DFT results

* KBr₂F (P4/mmm): r2SCAN+rVV10 average K Bader charge 0.89 e, average Br Bader charge -0.06 e, average F Bader charge -0.77 e
* Ir₂InGa₂ (I4/mmm): r2SCAN average Ir Bader charge -1.04 e, average In Bader charge 0.83 e, average Ga Bader charge 0.63 e
* NiHfF₆ (Fm3̄m): r2SCAN+U average Ni Bader charge 1.57 e, average Hf Bader charge 2.94 e, average F Bader charge -0.75 e
* Y₂Ni₄AuAs₃ (P4̄m2): r2SCAN average Y Bader charge 1.78 e, average Ni Bader charge -0.19 e, average Au Bader charge -0.75 e, average As Bader charge -0.69 e
* CaBiCr₂O₈ (F222): r2SCAN+U average Ca Bader charge 1.66 e, average Bi Bader charge 2.15 e, average Cr Bader charge 2.15 e, average O Bader charge -1.01 e
* NiPdPtAl (Pmmm): r2SCAN average Ni Bader charge 0.11 e, average Pd Bader charge -0.74 e, average Pt Bader charge -1.41 e, average Al Bader charge 2.04 e
* SrPt₂In₂ (I4/mmm): r2SCAN average Sr Bader charge 1.46 e, average Pt Bader charge -1.26 e, average In Bader charge 0.53 e
* NiPtTe₃ (R3̄m): r2SCAN+rVV10 average Ni Bader charge 0.02 e, average Pt Bader charge -0.45 e, average Te Bader charge 0.14 e
* C₆H₈Br₂Cl₄N₄Pd (C2/c): r2SCAN+rVV10 average Pd Bader charge 0.65 e, average C Bader charge 0.66 e, average N Bader charge -1.34 e, average H Bader charge 0.36 e, average Br Bader charge 0.05 e, average Cl Bader charge -0.57 e
* K₅NaCl₆ (C2/m): r2SCAN+rVV10 average K Bader charge 0.84 e, average Na Bader charge 0.89 e, average Cl Bader charge -0.85 e
* Ca₂NiRhGe₂ (P4̄m2): r2SCAN average Ca Bader charge 1.33 e, average Ni Bader charge -0.25 e, average Rh Bader charge -0.81 e, average Ge Bader charge -0.80 e
* C₁₂H₈Br₂CuN₂O₅ (P1̄): r2SCAN+rVV10 average N Bader charge -1.32 e, average H Bader charge 0.26 e, average Cu Bader charge 1.21 e, average C Bader charge 0.47 e, average O Bader charge -1.24 e, average Br Bader charge -0.04 e
* Mg5Ag2 (Ibam): r2SCAN average Mg Bader charge 1.38 e, average Ag Bader charge -3.45 e
* Fe₃Ni₃Pt₂ (Pmmm): r2SCAN average Fe Bader charge 0.62 e, average Ni Bader charge 0.05 e, average Pt Bader charge -1.00 e
* Y₂PtZn₃ (Pmm2): r2SCAN average Y Bader charge 1.72 e, average Pt Bader charge -1.71 e, average Zn Bader charge -0.58 e
* BaSnAs₂ (I4̄2d): r2SCAN+rVV10 average Ba Bader charge 1.38 e, average Sn Bader charge 0.76 e, average As Bader charge -1.07 e